Computed values

- TiZrSn2Sb2 (P4mm): DFT (PBEsol) (remark: without LO-TO splitting) maximum zone-center phonon frequency (no LO-TO splitting) 235 cm-1
- NaScS2 (R-3m): DFT (PBEsol) (remark: without LO-TO splitting) maximum zone-center phonon frequency (no LO-TO splitting) 340 cm-1
- Ba2Ni2In (R-3m), pressurized to 2 GPa: PET-OMat-S (machine-learned potential) (remark: without LO-TO splitting) maximum zone-center phonon frequency (no LO-TO splitting) 225 cm-1
- GaSb3Se3Te3 (Pm), lattice fixed to that of InSb3Se3Te3: rVV10 (remark: without LO-TO splitting) maximum zone-center phonon frequency (no LO-TO splitting) 188 cm-1